F on O's site in rutile TiO2 in P42/mnm (charge 0, spin 1/2, about Cs symmetry, nucleus: O with 3 Ti at 1.88 to 2.02 Å, 2.02 Å from the atom with the most spin) was studied in DD-PBE0 on HSE06 geometries (remark: the sign means little, as η is near 1), where its oxygen-17 quadrupole coupling constant (QCC) equals 1.19 MHz.
polar orthorhombic (Pca21) HfO2 ((101) film at -1% biaxial strain, lowest unconstrained path found for polarization reversal in 32 formula units) was studied in LDA (remark: not checked against measurements), where its barrier height for polarization switching equals 55.4 meV per formula unit.